β-Si3N4 in P63/m, hexagonal, arsenic substitutional on nitrogen (AsN), charge -1, spin 1/2, on the N site with 3 Si at a mean 1.74 Å, about C1 symmetry, nucleus: N with 3 Si at 1.71 to 1.76 Å, 1.76 Å from the atom with the most spin
functional: hybrid DFT (HSE06)
remark: this charge is never the stable one
principal ¹⁴N hyperfine value (smallest in size): 77.5 MHz
principal ¹⁴N hyperfine value (middle in size): 77.9 MHz
principal ¹⁴N hyperfine value (largest in size): 88.5 MHz
core-polarization part of the isotropic ¹⁴N hyperfine coupling: -1.93 MHz